Computed values

formula & symmetry & system & method & remark & result \\
\hline
one Na atom on free-standing monolayer 1H-WS2 with two S vacancies, one in each face and as close as they can be & - & - & r2SCAN+rVV10 & this method missed its lab check & binding energy at the most stable site, relative to the free atom (positive = bound) 2.16 eV; transition-state energy relative to the isolated atom, for passage through the sheet 5.29 eV; relative energy of the deepest site (zero: Na atom in its bulk) -1.02 eV; E_TS for penetration vs. bulk Na 6.42 eV; energy at the most stable site relative to an adatom on the pristine sheet -1.11 eV; relative energy of the pass-through transition state (zero: adatom on pristine sheet) 6.34 eV \\
single Ir atom on freestanding pristine monolayer TiS2 in the 1T phase & - & - & HSE06+rVV10 on r2SCAN+rVV10 geometries & the same calculation in r2SCAN+rVV10 missed its lab check & binding energy at the most stable site, relative to the free atom (positive = bound) 5.11 eV; transition-state energy relative to the isolated atom, for passage through the sheet -3.70 eV \\
one Bi atom on free-standing graphene with a single C vacancy & - & - & r2SCAN+rVV10 & this method missed its lab check & binding energy at the most stable site, relative to the free atom (positive = bound) 3.99 eV; transition-state energy relative to the isolated atom, for passage through the sheet 3.35 eV; relative energy of the deepest site (zero: Bi atom in its bulk) -1.44 eV; E_TS for penetration vs. bulk Bi 5.90 eV; energy at the most stable site relative to an adatom on the pristine sheet -3.81 eV; relative energy of the pass-through transition state (zero: adatom on pristine sheet) 3.53 eV \\
one Ir atom on free-standing pristine monolayer 1H-MoS2, at 4% biaxial tension & - & - & HSE06+rVV10 on r2SCAN+rVV10 geometries & the same calculation in r2SCAN+rVV10 missed its lab check & binding energy at the most stable site, relative to the free atom (positive = bound) 3.86 eV; transition-state energy relative to the isolated atom, for passage through the sheet -2.51 eV \\
In (single atom) / free-standing pristine 1L 1H-WSe2 & - & - & RPBE on r2SCAN+rVV10 geometries & the same calculation in r2SCAN+rVV10 missed its lab check & binding energy at the most stable site, relative to the free atom (positive = bound) 0.10 eV; transition-state energy relative to the isolated atom, for passage through the sheet 5.71 eV \\
one Sc atom on free-standing monolayer 1H-MoSe2 with a vacancy of one Mo and all its six Se neighbours & - & - & rev-vdW-DF2 on r2SCAN+rVV10 geometries & the same calculation in r2SCAN+rVV10 missed its lab check; includes a lasting relaxation of the sheet; the empty opening is metastable & binding energy at the most stable site, relative to the free atom (positive = bound) 6.76 eV; energy at the most stable site relative to an adatom on the pristine sheet -4.88 eV \\
single Sn atom on free-standing graphene with a C monovacancy & - & - & rev-vdW-DF2 on r2SCAN+rVV10 geometries & the same calculation in r2SCAN+rVV10 missed its lab check & binding energy at the most stable site, relative to the free atom (positive = bound) 4.66 eV; transition-state energy relative to the isolated atom, for passage through the sheet -0.08 eV; energy at the most stable site relative to an adatom on the pristine sheet -4.19 eV; relative energy of the pass-through transition state (zero: adatom on pristine sheet) 0.39 eV \\
Cu & Fm-3m & Mo-Cl pair (Mo on Cu's site and Cl on Cu's site), 108-site supercell & PBEsol on rescaled r2SCAN geometries & the same calculation in r2SCAN missed its lab check on indium's pairs in Cu and Ag & E_b of the most stable configuration found (E_b > 0 for attraction) 0.114 eV \\
one Mn adatom on unsupported graphene with a tri-vacancy & - & - & HSE06+rVV10 on r2SCAN+rVV10 geometries & the same calculation in r2SCAN+rVV10 missed its lab check & binding energy at the most stable site, relative to the free atom (positive = bound) 5.34 eV; energy at the most stable site relative to an adatom on the pristine sheet -5.31 eV \\
isolated Mo atom on defective free-standing ML 1T-HfS2 (one V_S, upper S sublayer) & - & - & HSE06+rVV10 on r2SCAN+rVV10 geometries & the same calculation in r2SCAN+rVV10 missed its lab check & binding energy at the most stable site, relative to the free atom (positive = bound) 3.89 eV; transition-state energy relative to the isolated atom, for passage through the sheet -0.71 eV; energy at the most stable site relative to an adatom on the pristine sheet -0.83 eV; relative energy of the pass-through transition state (zero: adatom on pristine sheet) 2.35 eV \\
one Ti atom on a free-standing trigonal-prismatic (1H) MoS2 monolayer missing one S atom from its upper face & - & - & rev-vdW-DF2 on r2SCAN+rVV10 geometries & the same calculation in r2SCAN+rVV10 missed its lab check & binding energy at the most stable site, relative to the free atom (positive = bound) 5.57 eV; energy at the most stable site relative to an adatom on the pristine sheet -2.85 eV \\
isolated Ta atom on substrate-free 1H-MoS2 single layer with a through-thickness S divacancy, one S atom missing from each face at the same lateral site & - & - & rev-vdW-DF2 on r2SCAN+rVV10 geometries & the same calculation in r2SCAN+rVV10 missed its lab check & binding energy at the most stable site, relative to the free atom (positive = bound) 6.42 eV; transition-state energy relative to the isolated atom, for passage through the sheet -2.82 eV; energy at the most stable site relative to an adatom on the pristine sheet -3.26 eV; relative energy of the pass-through transition state (zero: adatom on pristine sheet) 0.35 eV \\
lone rhodium adatom on suspended monolayer graphene with a subnanometre pore of one missing C6 ring, its 6 rim atoms replaced by nitrogen & - & - & HSE06+rVV10 on r2SCAN+rVV10 geometries & the same calculation in r2SCAN+rVV10 missed its lab check & binding energy at the most stable site, relative to the free atom (positive = bound) 4.08 eV; energy at the most stable site relative to an adatom on the pristine sheet -2.81 eV \\
individual Al atom on a free-standing 1H-TaS2 monolayer in which O occupies one S site of the upper S plane & - & - & RPBE on rev-vdW-DF2 geometries & the same calculation in r2SCAN+rVV10 missed its lab check & binding energy at the most stable site, relative to the free atom (positive = bound) 3.05 eV; transition-state energy relative to the isolated atom, for passage through the sheet -0.36 eV; energy at the most stable site relative to an adatom on the pristine sheet -0.14 eV; relative energy of the pass-through transition state (zero: adatom on pristine sheet) 2.54 eV \\
one Li atom on free-standing pristine monolayer 1H-MoS2, at 2% biaxial tension & - & - & RPBE on r2SCAN+rVV10 geometries & the same calculation in r2SCAN+rVV10 missed its lab check & binding energy at the most stable site, relative to the free atom (positive = bound) 1.72 eV \\
isolated Cs atom on substrate-free 1H-WSe2 single layer with a through-thickness Se divacancy, one Se atom missing from each face at the same lateral site & - & - & HSE06+rVV10 on r2SCAN+rVV10 geometries & the same calculation in r2SCAN+rVV10 missed its lab check & binding energy at the most stable site, relative to the free atom (positive = bound) 2.71 eV; transition-state energy relative to the isolated atom, for passage through the sheet 2.69 eV; energy at the most stable site relative to an adatom on the pristine sheet -1.29 eV; relative energy of the pass-through transition state (zero: adatom on pristine sheet) 4.10 eV \\
Sc (single atom) / free-standing pristine 1L 1H-WS2 & - & - & r2SCAN+rVV10 & this method missed its lab check & binding energy at the most stable site, relative to the free atom (positive = bound) 1.87 eV; transition-state energy relative to the isolated atom, for passage through the sheet 2.01 eV; relative energy of the deepest site (zero: Sc atom in its bulk) 2.33 eV; E_TS for penetration vs. bulk Sc 6.21 eV \\
one Al atom on free-standing monolayer h-BN with a single B vacancy, at 6% biaxial tension & - & - & RPBE on r2SCAN+rVV10 geometries & the same calculation in r2SCAN+rVV10 missed its lab check & binding energy at the most stable site, relative to the free atom (positive = bound) 11.07 eV; energy at the most stable site relative to an adatom on the pristine sheet -10.99 eV \\
one Na atom on free-standing graphene bearing a double vacancy with 4 rim substitutions alternating between N and O & - & - & r2SCAN+rVV10 & this method missed its lab check & binding energy at the most stable site, relative to the free atom (positive = bound) 2.73 eV; transition-state energy relative to the isolated atom, for passage through the sheet -1.65 eV; relative energy of the deepest site (zero: Na atom in its bulk) -1.60 eV; E_TS for penetration vs. bulk Na -0.52 eV; energy at the most stable site relative to an adatom on the pristine sheet -1.81 eV; relative energy of the pass-through transition state (zero: adatom on pristine sheet) -0.72 eV \\
isolated Ta atom on defective free-standing ML 1T-PtS2 (one V_S, upper S sublayer) & - & - & HSE06+rVV10 on r2SCAN+rVV10 geometries & the same calculation in r2SCAN+rVV10 missed its lab check; a lower state that displaces an atom of the sheet isn't counted; a site away from the opening is lower & binding energy at the most stable site, relative to the free atom (positive = bound) 8.03 eV \\
Cu adatom on a free-standing 1H-MoS2 monolayer with a single top-side S vacancy, biaxially stretched by 4% & - & - & RPBE on r2SCAN+rVV10 geometries & the same calculation in r2SCAN+rVV10 missed its lab check & binding energy at the most stable site, relative to the free atom (positive = bound) 2.58 eV; energy at the most stable site relative to an adatom on the pristine sheet -1.47 eV \\
one Fe atom on free-standing monolayer 1H-MoS2 with two neighbouring empty S columns & - & - & HSE06+rVV10 on r2SCAN+rVV10 geometries & the same calculation in r2SCAN+rVV10 missed its lab check & binding energy at the most stable site, relative to the free atom (positive = bound) 3.84 eV; transition-state energy relative to the isolated atom, for passage through the sheet -1.77 eV; energy at the most stable site relative to an adatom on the pristine sheet -2.81 eV; relative energy of the pass-through transition state (zero: adatom on pristine sheet) -0.74 eV \\
Ta & Im-3m & H-N pair (interstitial H and interstitial N), 108-site supercell, 4.08 Å apart, sharing 1 host neighbour, H beside 4 Ta, N beside 6 Ta & RPBE on rescaled r2SCAN geometries & not checked against measurements & binding energy of the complex (positive if association is favoured) 0.054 eV \\
isolated Sb atom on defective free-standing ML 1T-HfS2 (one V_S, upper S sublayer) & - & - & RPBE on r2SCAN+rVV10 geometries & the same calculation in r2SCAN+rVV10 missed its lab check; may not be converged & binding energy at the most stable site, relative to the free atom (positive = bound) 2.27 eV; transition-state energy relative to the isolated atom, for passage through the sheet 1.88 eV; energy at the most stable site relative to an adatom on the pristine sheet -2.19 eV; relative energy of the pass-through transition state (zero: adatom on pristine sheet) 1.96 eV \\
one Mg atom on free-standing graphene with a single C vacancy & - & - & r2SCAN+rVV10 & this method missed its lab check & binding energy at the most stable site, relative to the free atom (positive = bound) 2.04 eV; transition-state energy relative to the isolated atom, for passage through the sheet 0.78 eV; relative energy of the deepest site (zero: Mg atom in its bulk) -0.23 eV; E_TS for penetration vs. bulk Mg 2.59 eV; energy at the most stable site relative to an adatom on the pristine sheet -1.90 eV; relative energy of the pass-through transition state (zero: adatom on pristine sheet) 0.92 eV \\
one Ni atom on free-standing graphene with a divacancy whose 4 rim atoms are replaced by O & - & - & r2SCAN+rVV10 & this method missed its lab check & binding energy at the most stable site, relative to the free atom (positive = bound) 1.95 eV; relative energy of the deepest site (zero: Ni atom in its bulk) 2.90 eV; energy at the most stable site relative to an adatom on the pristine sheet -0.76 eV \\
W adatom on free-standing graphene with a divacancy having 4 edge C atoms substituted by O & - & - & rev-vdW-DF2 on r2SCAN+rVV10 geometries & the same calculation in r2SCAN+rVV10 missed its lab check; a lower state that displaces an atom of the sheet isn't counted & binding energy at the most stable site, relative to the free atom (positive = bound) 4.08 eV; energy at the most stable site relative to an adatom on the pristine sheet -3.41 eV \\
lone yttrium adatom on suspended monolayer 1H-TaS2 with a tantalum monovacancy & - & - & rev-vdW-DF2 & the same calculation in r2SCAN+rVV10 missed its lab check & binding energy at the most stable site, relative to the free atom (positive = bound) 9.75 eV; transition-state energy relative to the isolated atom, for passage through the sheet -7.91 eV; relative energy of the deepest site (zero: Y atom in its bulk) -5.52 eV; E_TS for penetration vs. bulk Y -3.68 eV; energy at the most stable site relative to an adatom on the pristine sheet -3.09 eV; relative energy of the pass-through transition state (zero: adatom on pristine sheet) -1.25 eV \\
free-standing defect-free H-phase WSe2 monolayer with one Cu adatom, at 6% biaxial tensile strain & - & - & RPBE on r2SCAN+rVV10 geometries & the same calculation in r2SCAN+rVV10 missed its lab check & binding energy at the most stable site, relative to the free atom (positive = bound) 0.75 eV; transition-state energy relative to the isolated atom, for passage through the sheet 0.18 eV \\
Y adatom on a free-standing GaS monolayer containing a single top-layer S vacancy & - & - & rev-vdW-DF2 on r2SCAN+rVV10 geometries & the same calculation in r2SCAN+rVV10 missed its lab check; may not be converged; a lower state that displaces an atom of the sheet isn't counted & binding energy at the most stable site, relative to the free atom (positive = bound) 3.94 eV; energy at the most stable site relative to an adatom on the pristine sheet -2.19 eV \\
Ru & P63/mmc & Ti-Ti pair (Ti on Ru's site), 96-site supercell, 3.76 Å apart, on lattice sites 3.79 Å apart, sharing 4 host neighbours & RPBE on rescaled r2SCAN geometries & the same calculation in r2SCAN missed its lab check on indium's pairs in Cu and Ag & binding energy of the complex (positive if association is favoured) -0.045 eV \\
single Fe atom on freestanding pristine monolayer HfSe2 in the 1T phase & - & - & RPBE on r2SCAN+rVV10 geometries & the same calculation in r2SCAN+rVV10 missed its lab check & binding energy at the most stable site, relative to the free atom (positive = bound) 2.99 eV; transition-state energy relative to the isolated atom, for passage through the sheet -0.97 eV \\